DFT results

Task: estimate the r2SCAN molecular dynamics result for the recoil ejection of GeH from the surface of H/Si₀.₅Ge₀.₅(100)-(2×1) at a coverage of 1 H per dimer atom (kick along the outward normal to the group GeH as a whole, which has 2 Ge-Ge and 1 Ge-Si bonds to the surface and whose Ge lies 1.45 Å below the highest atom, 1.22 nm² cell at 0 K, one trajectory after a recoil of 8.735 eV).
Answer: surface-normal KE of GeH at 118.23 fs 1.23 eV, surface-normal KE of GeH at 149.83 fs 0.72 eV and surface-normal KE of GeH at 194.9 fs 0.35 eV